DFT results

Q: What does DFT-r2SCAN give for barium zirconium borate in R-3c?
A: The surface V_O formation energy is 6.26 eV.

Task: estimate the DFT-r2SCAN result for DySnSbO6 in P312.
Answer: surface V_O formation energy 1.53 eV

Task: estimate the r2SCAN+U result for BaFe2O8P2 in P21/c.
Answer: surface V_O formation energy 4.61 eV

Q: What does r2SCAN+U give for MgNi4O8 in R-3m?
A: The surface V_O formation energy is 1.09 eV.

Q: What does r2SCAN+U give for O17V9 in P-1?
A: The surface V_O formation energy is 2.98 eV.

Q: What does r2SCAN+U give for CaV4O9 in P4/n?
A: The surface V_O formation energy is 5.02 eV.

Q: What does DFT-r2SCAN give for MgO4SnZn in P4122 (element: O)?
A: The surface V_O formation energy is 2.97 eV.

Task: estimate the DFT-r2SCAN result for ZrTi2O6 in P1.
Answer: surface V_O formation energy 3.97 eV

Task: estimate the r2SCAN+U result for Ca3Co2O12V3 in C2/c.
Answer: surface V_O formation energy 4.58 eV

Task: estimate the DFT-r2SCAN result for Ba2O5Sc2 in Pbam.
Answer: surface V_O formation energy 6.06 eV

Q: What does DFT-r2SCAN give for ZrSnO4 in Cmmm?
A: The surface V_O formation energy is 3.21 eV.

Task: estimate the r2SCAN+U result for MgO8V4 in Imm2.
Answer: surface V_O formation energy 4.23 eV

Q: What does r2SCAN+U give for MgO6V3 in P1?
A: The surface V_O formation energy is 3.84 eV.

Q: What does r2SCAN+U give for orthorhombic CaO3V?
A: The surface V_O formation energy is 4.69 eV.

Task: estimate the r2SCAN+U result for HfO9V3 in Cc.
Answer: surface V_O formation energy 1.82 eV

Q: What does DFT-r2SCAN give for GaLa3O6 in Cmc21?
A: The surface V_O formation energy is 4.66 eV.

Task: estimate the DFT-r2SCAN result for scandium molybdate in Pbcn.
Answer: surface V_O formation energy 4.51 eV

Q: What does r2SCAN+U give for Gd2MoO6 in I41/acd (element: O, face: (1 1 0))?
A: The surface V_O formation energy is 3.16 eV.

Task: estimate the r2SCAN+U result for hübnerite (manganese tungstate) (element: O, face: (0 0 1)).
Answer: surface V_O formation energy 4.55 eV

Q: What does r2SCAN+U give for O4SnV in I41md (element: O)?
A: The surface V_O formation energy is 2.75 eV.

Task: estimate the DFT-r2SCAN result for Ca2Nb3O8 in C2/m.
Answer: surface V_O formation energy 5.93 eV

Task: estimate the r2SCAN+U result for MnO5V2 in Cmcm (element: O, face: (0 1 0)).
Answer: surface V_O formation energy 3.42 eV

Task: estimate the r2SCAN+U result for SrNiTeO6 in P312 (element: O, face: (0 0 1)).
Answer: surface V_O formation energy 0.67 eV

Q: What does r2SCAN+U give for Ca2MoO4 in Pbca?
A: The surface V_O formation energy is 4.83 eV.